Computed values

Q: What does harmonic transition-state theory on r2SCAN+rVV10//rev-vdW-DF2 give for the reaction Rh(Me-amd)(CO)2* → Rh(Me-amd)(CO)* + CO* on Rh(111) precovered with 15.9 Zn per nm² (1.57 nm² cell, Me-amd: N,N'-dimethylacetamidinate) (remark: the same calculation in rev-vdW-DF2 missed its lab check on clean surfaces' barriers; the barrier may be too high, as the path starts above the reactants' lowest state; the slab's lower magnetic state isn't used; may be too fast, as any rise to the separated fragments isn't counted)?
A: The log10 of the forward rate constant in s⁻¹ (200 °C) is 4.3, the log10 of the forward rate constant in s⁻¹ (300 °C) is 5.9, the log10 of the forward rate constant in s⁻¹ (400 °C) is 7.0 and the log10 of the reaction probability per collision from the gas (300 °C) is 0.0.

Task: estimate the harmonic transition-state theory on rev-vdW-DF2 result for the reaction Ir(acac)(CO)2* → Ir(acac)(CO)* + CO* on Ir(211) precovered with 7.7 CO per nm² (1.82 nm² cell, acac: acetylacetonate) (remark: this method missed its lab check on clean surfaces' barriers; an adsorbed state may be short-lived; it may split as it lands; may be too fast, as any rise to the separated fragments isn't counted).
Answer: log10 of the forward rate constant in s⁻¹ (200 °C) 11.9, log10 of the forward rate constant in s⁻¹ (300 °C) 12.1 and log10 of the forward rate constant in s⁻¹ (400 °C) 12.3

Task: estimate the harmonic transition-state theory on rev-vdW-DF2 result for the reaction CNH2* → NH2* + C* on Al-terminated NiAl(100) (remark: this method missed its lab check on barriers).
Answer: log10 of the forward rate constant in s⁻¹ (200 °C) 8.9, log10 of the forward rate constant in s⁻¹ (300 °C) 9.7, log10 of the forward rate constant in s⁻¹ (400 °C) 10.3 and log10 of the backward rate constant in s⁻¹ (300 °C, per site at unit coverages) -8.8

Task: estimate the harmonic transition-state theory on rev-vdW-DF2 result for the surface reaction HCOOH(ads) → HCO(ads) + OH(ads) on CO-covered Ru(10-15) (8.9 CO per nm²) (lateral cell area: 1.35 nm²) (remark: this method missed its lab check on clean surfaces' barriers; the layer rearranges into a higher form than its reference, and a lower one may exist; the barrier may be too high, as the path starts above the reactants' lowest state; the search may have missed a lower arrangement of the layer).
Answer: log10 of the forward rate constant in s⁻¹ (200 °C) 1.2, log10 of the forward rate constant in s⁻¹ (300 °C) 3.1, log10 of the forward rate constant in s⁻¹ (400 °C) 4.4 and log10 of the backward rate constant in s⁻¹ (300 °C, per site at unit coverages) 0.0

Q: What does harmonic transition-state theory on RPBE//rev-vdW-DF2 give for the dissociation of adsorbed SiClF into adsorbed SiF and Cl on Mo/Si-terminated tetragonal MoSi2(110)?
A: The log10 of the forward rate constant in s⁻¹ (200 °C) is 11.0, the log10 of the forward rate constant in s⁻¹ (300 °C) is 11.3, the log10 of the forward rate constant in s⁻¹ (400 °C) is 11.6 and the log10 of the backward rate constant in s⁻¹ (300 °C, per site at unit coverages) is 8.8.

Task: estimate the harmonic transition-state theory on optB88-vdW//rev-vdW-DF2 result for the reaction OH* → H* + O* on Si-terminated Mo3Si(110) precovered with 11.8 O per nm² (lateral cell area: 1.35 nm²) (remark: the same calculation in rev-vdW-DF2 missed its lab check on clean surfaces' barriers; the surface itself rearranges; the layer has a lower arrangement that the search missed; the layer rearranges into a higher form than its reference, and a lower one may exist).
Answer: log10 of the forward rate constant in s⁻¹ (200 °C) -2.0, log10 of the forward rate constant in s⁻¹ (300 °C) 0.5 and log10 of the forward rate constant in s⁻¹ (400 °C) 2.3

Task: estimate the harmonic transition-state theory on optB88-vdW//rev-vdW-DF2 result for the reaction cyclo[CH2CH2CHCHCH2CHCHCH]* → cyclo[CCHCH2CH2CHCHCH2CH]* + H* on Pt(111) (remark: the same calculation in rev-vdW-DF2 missed its lab check on barriers).
Answer: log10 of the forward rate constant in s⁻¹ (200 °C) 6.3, log10 of the forward rate constant in s⁻¹ (300 °C) 7.5, log10 of the forward rate constant in s⁻¹ (400 °C) 8.4 and log10 of the backward rate constant in s⁻¹ (300 °C, per site at unit coverages) 7.5

Q: What does harmonic transition-state theory on optB88-vdW//rev-vdW-DF2 give for CH3NC(CH3)O(ads) → CH3C(O)NCH2(ads) + H(ads) on the Co(0001) surface (remark: the same calculation in rev-vdW-DF2 missed its lab check on barriers)?
A: The log10 of the forward rate constant in s⁻¹ (200 °C) is 6.0, the log10 of the forward rate constant in s⁻¹ (300 °C) is 7.2, the log10 of the forward rate constant in s⁻¹ (400 °C) is 8.0 and the log10 of the backward rate constant in s⁻¹ (300 °C, per site at unit coverages) is 7.1.

Task: estimate the harmonic transition-state theory on r2SCAN+rVV10//rev-vdW-DF2 result for the reaction Ti(CH3CH(CH3)O)4* → Ti(CH3CH(CH3)O)3* + CH3CH(CH3)O* on Si-terminated C54-TiSi2(111) precovered with 3.3 N(CH3)2 per nm² (lateral cell area: 1.82 nm²) (remark: the same calculation in rev-vdW-DF2 missed its lab check on clean surfaces' barriers; only an estimate, as no saddle converged; may be too fast, as any rise to the separated fragments isn't counted).
Answer: log10 of the forward rate constant in s⁻¹ (200 °C) -10.7, log10 of the forward rate constant in s⁻¹ (300 °C) -7.0, log10 of the forward rate constant in s⁻¹ (400 °C) -4.4 and log10 of the reaction probability per collision from the gas (300 °C, if the layer doesn't block it) -18.3

Q: What does harmonic transition-state theory on rev-vdW-DF2 give for the elementary step CH3CH2I* → CH2CH2I* + H* on CH2CHCHCH2-covered Mo(110) with 1.8 preadsorbed CH2CHCHCH2 per nm² (lateral cell area: 1.12 nm²) (remark: this method missed its lab check on clean surfaces' barriers; the layer has a lower arrangement that the search missed; the saddle is mainly another motion than the bond's breaking; further bonds break past the saddle)?
A: The log10 of the forward rate constant in s⁻¹ (200 °C) is 12.0, the log10 of the forward rate constant in s⁻¹ (300 °C) is 12.1 and the log10 of the forward rate constant in s⁻¹ (400 °C) is 12.3.

Task: estimate the harmonic transition-state theory on optB88-vdW//rev-vdW-DF2 result for the reaction Al(CH3CH(CH2)CH3)2(N(CH3)2)* → Al(CH3CH(CH2)CH3)(N(CH3)2)* + CH3CH(CH2)CH3* on Al-terminated D023-ZrAl3(110) (remark: the same calculation in rev-vdW-DF2 missed its lab check on barriers; no saddle was found on the path).
Answer: log10 of the forward rate constant in s⁻¹ (200 °C) 10.7, log10 of the forward rate constant in s⁻¹ (300 °C) 11.1, log10 of the forward rate constant in s⁻¹ (400 °C) 11.4, log10 of the backward rate constant in s⁻¹ (300 °C, per site at unit coverages) 7.1 and log10 of the reaction probability per collision from the gas (300 °C) 0.0

Task: estimate the harmonic transition-state theory on RPBE//rev-vdW-DF2 result for CH2NH* → CH2* + NH* on Al-terminated Ni2Al3(10-11).
Answer: log10 of the forward rate constant in s⁻¹ (200 °C) -0.9, log10 of the forward rate constant in s⁻¹ (300 °C) 1.7, log10 of the forward rate constant in s⁻¹ (400 °C) 3.5, log10 of the backward rate constant in s⁻¹ (300 °C, per site at unit coverages) -6.3 and log10 of the reaction probability per collision from the gas (300 °C) 0.0

Q: What does harmonic transition-state theory on rev-vdW-DF2 give for the reaction Ni(iPr-amd)* → Ni* + iPr-amd* on Ni/Si-terminated NiSi(010) (axes b < a < c) (iPr-amd: N,N'-diisopropylacetamidinate) (remark: this method missed its lab check on barriers)?
A: The log10 of the forward rate constant in s⁻¹ (200 °C) is 2.6, the log10 of the forward rate constant in s⁻¹ (300 °C) is 4.4, the log10 of the forward rate constant in s⁻¹ (400 °C) is 5.6 and the log10 of the backward rate constant in s⁻¹ (300 °C, per site at unit coverages) is 4.0.

Q: What does harmonic transition-state theory on r2SCAN+rVV10//rev-vdW-DF2 give for the splitting of adsorbed AlH(CH3)2 into adsorbed Al(CH3)2 and one hydrogen adatom on the Al-terminated (001) face of theta-phase CuAl2 precovered with iodine at an areal density of 6.8 atoms/nm² (lateral cell area: 1.46 nm²) (remark: the same calculation in rev-vdW-DF2 missed its lab check on clean surfaces' barriers; the surface itself rearranges; an adsorbed state may be short-lived; the layer rearranges into a higher form than its reference, and a lower one may exist)?
A: The log10 of the forward rate constant in s⁻¹ (200 °C) is 4.3, the log10 of the forward rate constant in s⁻¹ (300 °C) is 5.9 and the log10 of the forward rate constant in s⁻¹ (400 °C) is 7.0.

Task: estimate the harmonic transition-state theory on RPBE//rev-vdW-DF2 result for the reaction Co(Me-amd)2* → Co(Me-amd)* + Me-amd* on Co/Si-terminated CoSi2(110) (Me-amd: N,N'-dimethylacetamidinate) (remark: DFT didn't follow the whole path).
Answer: log10 of the forward rate constant in s⁻¹ (200 °C) 5.7, log10 of the forward rate constant in s⁻¹ (300 °C) 6.8, log10 of the forward rate constant in s⁻¹ (400 °C) 7.7, log10 of the backward rate constant in s⁻¹ (300 °C, per site at unit coverages) -22.1 and log10 of the reaction probability per collision from the gas (300 °C) -14.1

Task: estimate the harmonic transition-state theory on rev-vdW-DF2 result for the reaction Al(CH3)2Cl* → Al(CH3)Cl* + CH3* on Al-terminated RuAl(100) precovered with 2.5 acac per nm² (1.61 nm² cell, acac: acetylacetonate) (remark: this method missed its lab check on clean surfaces' barriers; the saddle has no imaginary mode on a rigid slab; may be too fast, as any rise to the separated fragments isn't counted).
Answer: log10 of the forward rate constant in s⁻¹ (200 °C) 0.6, log10 of the forward rate constant in s⁻¹ (300 °C) 2.6 and log10 of the forward rate constant in s⁻¹ (400 °C) 3.9

Q: What does harmonic transition-state theory on rev-vdW-DF2 give for dissociation of adsorbed SiH2I2 into SiH2I* and I* on the Ru/Si-terminated (110) surface of CsCl-type RuSi at a Cl precoverage of 7.2 nm⁻² (lateral cell area: 0.97 nm²) (remark: this method missed its lab check on clean surfaces' barriers; the layer rearranges into a higher form than its reference, and a lower one may exist; an adsorbed state may be short-lived; the surface itself rearranges; only an estimate, as no saddle converged)?
A: The log10 of the forward rate constant in s⁻¹ (200 °C) is 9.7, the log10 of the forward rate constant in s⁻¹ (300 °C) is 10.1 and the log10 of the forward rate constant in s⁻¹ (400 °C) is 10.4.

Task: estimate the harmonic transition-state theory on RPBE//rev-vdW-DF2 result for SiFI_ads → SiF_ads + I_ads on silicon-terminated Mo5Si3(110).
Answer: log10 of the forward rate constant in s⁻¹ (200 °C) 8.5, log10 of the forward rate constant in s⁻¹ (300 °C) 9.1, log10 of the forward rate constant in s⁻¹ (400 °C) 9.6 and log10 of the backward rate constant in s⁻¹ (300 °C, per site at unit coverages) 5.3

Task: estimate the harmonic transition-state theory on r2SCAN+rVV10//rev-vdW-DF2 result for the Hf–Cl bond cleavage HfCl* → Hf* + Cl* on the Hf/N-terminated (100) face of HfN (remark: the same calculation in rev-vdW-DF2 missed its lab check on barriers).
Answer: log10 of the forward rate constant in s⁻¹ (200 °C) 4.0, log10 of the forward rate constant in s⁻¹ (300 °C) 5.5, log10 of the forward rate constant in s⁻¹ (400 °C) 6.6 and log10 of the backward rate constant in s⁻¹ (300 °C, per site at unit coverages) 9.8

Q: What does harmonic transition-state theory on optB88-vdW//rev-vdW-DF2 give for I loss from TiI4* to give TiI3* and I* on the Al-terminated (110) facet of Al3Ti already carrying 17.1 Al adatoms per nm² (lateral cell area: 1.4 nm²) (remark: the same calculation in rev-vdW-DF2 missed its lab check on clean surfaces' barriers; an adsorbed state may be short-lived; it may split as it lands; the saddle has no imaginary mode on a rigid slab; may be too fast, as any rise to the separated fragments isn't counted)?
A: The log10 of the forward rate constant in s⁻¹ (200 °C) is 12.1, the log10 of the forward rate constant in s⁻¹ (300 °C) is 12.1 and the log10 of the forward rate constant in s⁻¹ (400 °C) is 12.2.

Task: estimate the harmonic transition-state theory on rev-vdW-DF2 result for CH2CH* → CH2* + CH* on HfSi(210) (Si-term., b < c < a) (remark: this method missed its lab check on barriers).
Answer: log10 of the forward rate constant in s⁻¹ (200 °C) -3.4, log10 of the forward rate constant in s⁻¹ (300 °C) -0.4, log10 of the forward rate constant in s⁻¹ (400 °C) 1.6 and log10 of the backward rate constant in s⁻¹ (300 °C, per site at unit coverages) -1.3